Calculated properties

Q: What does WC give for ordered Ba₀.₅Sr₀.₅Al (Cmcm)?
A: The density of electronic states g(E) within roughly 0.2 eV on either side of the Fermi level is 0.669 states/eV per atom.

Q: What does DFT (PBEsol) give for Ni₂CoV₃ (P4/mmm)?
A: The density of electronic states g(E) within roughly 0.2 eV on either side of the Fermi level is 0.979 states/eV per atom.

Q: What does BEEF-vdW give for a (010) film of La3RuSn (about 7 Å thick (on the ordered crystal's own axes), with Lu for the outermost La)?
A: The density of electronic states g(E) within roughly 0.2 eV on either side of the Fermi level is 1.108 states/eV per atom.

Task: estimate the GAM result for the (101) surface of CaZr4Zn5 (P4/mmm) (13.2 Å film).
Answer: density of electronic states g(E) within roughly 0.2 eV on either side of the Fermi level 0.900 states/eV per atom

Q: What does PBEsol+SOC give for uranium monoantimonide(110) (Fm-3m) (8.6 Å film)?
A: The density of electronic states g(E) within roughly 0.2 eV on either side of the Fermi level is 3.100 states/eV per atom, the maximum local spin moment is 2.312 μ_B and the maximum magnitude of the site-projected orbital moment is 3.395 μ_B.

Q: What does r2SCAN meta-GGA give for the (110) surface of CuZnAs (F-43m) (8.1 Å film)?
A: The density of electronic states g(E) within roughly 0.2 eV on either side of the Fermi level is 0.161 states/eV per atom.

Q: What does HSE06 hybrid DFT give for Mo₃Ta₅(110) (P4/mmm) (6.8 Å film)?
A: The density of electronic states g(E) within roughly 0.2 eV on either side of the Fermi level is 0.702 states/eV per atom.

Q: What does HSE06 hybrid DFT give for TiTa8 (I4/mmm)?
A: The density of electronic states g(E) within roughly 0.2 eV on either side of the Fermi level is 1.255 states/eV per atom.

Q: What does HSE06 hybrid DFT give for Zn₂IrGe(0001) (P6₃/mmc) (16.4 Å film)?
A: The density of electronic states g(E) within roughly 0.2 eV on either side of the Fermi level is 0.158 states/eV per atom.

Task: estimate the HSE12s result for the (100) surface of Pt8In (I4/mmm) (4.2 Å film).
Answer: density of electronic states g(E) within roughly 0.2 eV on either side of the Fermi level 0.943 states/eV per atom

Q: What does DFT (PBEsol) give for a (11-20) film of Pd₂ZrLaSb₂ (about 9 Å thick (on the ordered crystal's own axes), with Ce for the outermost La)?
A: The density of electronic states g(E) within roughly 0.2 eV on either side of the Fermi level is 1.340 states/eV per atom, the spin polarization near the Fermi level is 48.09 % and the maximum local spin moment is 0.993 μ_B.

Q: What does rMGGAC give for a (100) film of PdRhLaSbAs (about 9 Å thick (on the ordered crystal's own axes))?
A: The density of electronic states g(E) within roughly 0.2 eV on either side of the Fermi level is 0.548 states/eV per atom.

Task: estimate the BLYP result for Bi₂NbCaO₈(100) (Cmmm) (10.4 Å film).
Answer: density of electronic states g(E) within roughly 0.2 eV on either side of the Fermi level 0.284 states/eV per atom

Q: What does DFT (PBEsol) give for the (111) surface of δ-TiH2 (Fm-3m) (15.2 Å film) (remark: doubtful: the average over energy may be far from the value at the Fermi level itself, and can even change the other way)?
A: The density of electronic states g(E) within roughly 0.2 eV on either side of the Fermi level is 0.672 states/eV per atom.

Task: estimate the AM05 result for MoW₆ (Fmmm).
Answer: density of electronic states g(E) within roughly 0.2 eV on either side of the Fermi level 0.496 states/eV per atom

Task: estimate the DFT (PBEsol) result for AuEuAs(11-20) (P6₃/mmc) (4.4 Å film).
Answer: density of electronic states g(E) within roughly 0.2 eV on either side of the Fermi level 2.479 states/eV per atom, spin polarization near the Fermi level 94.28 % and maximum local spin moment 6.778 μ_B

Task: estimate the DFT (PBEsol) result for AlCuFe(100) (P4/nmm) (7.3 Å film).
Answer: density of electronic states g(E) within roughly 0.2 eV on either side of the Fermi level 0.529 states/eV per atom, spin polarization near the Fermi level -36.68 % and maximum local spin moment 2.716 μ_B

Q: What does DFT (PBEsol) give for Ni₂PdTi₃(101) (P4/mmm) (10.8 Å film)?
A: The density of electronic states g(E) within roughly 0.2 eV on either side of the Fermi level is 1.345 states/eV per atom.

Q: What does r2SCAN meta-GGA give for In₂SbSe(110) (P4/mmm) (5.9 Å film)?
A: The density of electronic states g(E) within roughly 0.2 eV on either side of the Fermi level is 0.292 states/eV per atom.

Q: What does N12 give for Rh₂LaSi₂(100) (I4/mmm) (6.1 Å film)?
A: The density of electronic states g(E) within roughly 0.2 eV on either side of the Fermi level is 0.798 states/eV per atom.

Q: What does DFT (PBEsol) give for CuFeO(110) (P4/nmm) (8.0 Å film) (remark: not the ground state)?
A: The density of electronic states g(E) within roughly 0.2 eV on either side of the Fermi level is 0.756 states/eV per atom, the spin polarization near the Fermi level is -56.48 % and the maximum local spin moment is 3.115 μ_B.

Q: What does r²SCAN+rVV10 give for Ni₄Ti(110) (I4/m) (4.0 Å film) (remark: doubtful: the average over energy may be far from the value at the Fermi level itself, and can even change the other way)?
A: The density of electronic states g(E) within roughly 0.2 eV on either side of the Fermi level is 1.341 states/eV per atom.

Task: estimate the DFT-LDA result for Au₅Ta(110) (P4/mmm) (8.2 Å film).
Answer: density of electronic states g(E) within roughly 0.2 eV on either side of the Fermi level 0.605 states/eV per atom

Task: estimate the DFT (PBEsol) result for the (11-20) surface of Mg2Ag3In (P-3m1) (7.0 Å film) (remark: doubtful).
Answer: density of electronic states g(E) within roughly 0.2 eV on either side of the Fermi level 0.425 states/eV per atom

Task: estimate the WC result for TaNb2Ge2 (P4/mbm).
Answer: density of electronic states g(E) within roughly 0.2 eV on either side of the Fermi level 0.587 states/eV per atom

Q: What does MVS give for BiAuPtBaSb(100) (P2₁/m) (9.8 Å film)?
A: The density of electronic states g(E) within roughly 0.2 eV on either side of the Fermi level is 0.357 states/eV per atom.

Q: What does DFT (PBEsol) give for the (010) surface of CaYRhGa (Amm2) (4.0 Å film)?
A: The density of electronic states g(E) within roughly 0.2 eV on either side of the Fermi level is 0.735 states/eV per atom.

Task: estimate the r²SCAN+SOC result for the (100) surface of Sc5SnTe5 (C2/m) (18.4 Å film).
Answer: density of electronic states g(E) within roughly 0.2 eV on either side of the Fermi level 0.404 states/eV per atom

Task: estimate the MS1 result for hexagonal Laves phase Ru₂Y(10-10) (13.5 Å film).
Answer: density of electronic states g(E) within roughly 0.2 eV on either side of the Fermi level 1.178 states/eV per atom

Q: What does HSE06 hybrid DFT give for the (11-20) surface of Mg2YCu2Ge2 (R-3m) (6.3 Å film) (remark: doubtful: the cells may differ in a second way, such as a distortion that only some of them made, so their differences needn't come from the stated change)?
A: The density of electronic states g(E) within roughly 0.2 eV on either side of the Fermi level is 0.365 states/eV per atom.

Q: What does r2SCAN meta-GGA give for Al₃Au₂NiZrSc₂ (Amm2)?
A: The density of electronic states g(E) within roughly 0.2 eV on either side of the Fermi level is 0.392 states/eV per atom.

Q: What does DFT (PBEsol) give for a (110) film of GaCuNiRh (about 8 Å thick, with Au for the outermost Cu) (remark: doubtful)?
A: The density of electronic states g(E) within roughly 0.2 eV on either side of the Fermi level is 0.725 states/eV per atom.